Computed values

formula; case; theory; result
the reactant complex of the gas-phase protolysis WOF4 + CH3SH → WO(CH3S)F3 + HF; singlet; ωB97X-D3(BJ); "H–F distance (bond formed in the reaction) 2.83 Å; MBO of the H–F bond that forms in the reaction 0.00"
the transition state of the gas-phase protolysis MoClF5 + HCl → MoCl2F4 + HF; singlet path; ωB97X-D3(BJ); "H···F separation in the nascent bond 1.23 Å; Mayer bond order of the developing hydrogen–fluorine bond 0.33"